Calculated properties

Zr6CrSn2 (space group P-62m) by DFT (r2SCAN) => ⟨q_Bader⟩(Zr) 0.91 e, ⟨q_Bader⟩(Cr) -1.85 e, ⟨q_Bader⟩(Sn) -1.80 e
Ga9ScZr2 (space group P4/mmm) by DFT (r2SCAN) => perceptual lightness L* 81, a* -1, CIELAB b* (+ yellow, − blue) -4, C* (CIELAB color) 4
MgTiPd (space group P4/nmm) by DFT (r2SCAN) => bare conduction-electron plasma energy Ep 4.55 eV, minimum Drude plasma frequency over polarization directions 3.34 eV, first (lowest) plasmon energy 10.04 eV, plasmonic quality factor −ε1/ε2 at 633 nm 0.15, solar absorptivity of the opaque material 37 %, luminous transmittance T_lum for a 10 nm thin film 17 %
At5CuY4 (space group C2/m) by r²SCAN+rVV10 => Drude plasma energy ħΩ_p 0.98 eV, Fermi velocity vF (rms) 1.99 ×10⁵ m/s, ρλ 107 ×10⁻¹⁶ Ω m², minimum plasma energy ħω_p 0.75 eV, maximum plasma energy ħω_p 1.19 eV, ρλ along the most favorable axis 78.0 ×10⁻¹⁶ Ω m²
As2YZr (space group R-3m) by DFT (r2SCAN) => reflectivity (450 nm) 38 %, reflectivity (550 nm) 35 %, reflectivity (633 nm) 33 %, reflectivity (650 nm) 33 %
BaISb (space group Cmcm) by r²SCAN+rVV10 => reflectivity (450 nm) 18 %, reflectivity (550 nm) 27 %, reflectivity (633 nm) 59 %, reflectivity (650 nm) 61 %
Bi2Zr (space group C2/m) by r²SCAN+rVV10 => electric field gradient (EFG) Vzz at zirconium nuclei -5.33 ×10²¹ V/m², EFG asymmetry parameter η at the Zr site 0.47, unsigned quadrupole coupling constant (QCC) of Zr 22.7 MHz, highest nuclear quadrupole resonance frequency of zirconium 6.54 MHz
Ca2F9HgK3 (space group P-3m1) by hybrid DFT (HSE06) => calculated direct gap Eg^dir 5.67 eV, calculated band-gap energy (incl. SOC) 5.48 eV, calculated Eg^dir (with SOC) 5.54 eV